First-principles data

Within r2SCAN, Cd at the In position (Cd_In) in orthorhombic In2GaAl4P7 [Imm2] (1 of 4 replaced) is found to have a substitution energy of 1.24 eV.